r2SCAN+rVV10 gives the half-OH, half-H terminated Ge(100)-(2×1) surface (one of each per dimer, every OH on the same side of the row) with Cl in place of 2.3 OH per nm² (cell area 1.28 nm²) (remark: this method missed its lab check on level shifts) a vacuum level offset between the modified and unmodified surfaces (modified minus unmodified), referenced to the bulk-like region of the slab of 0.69 eV.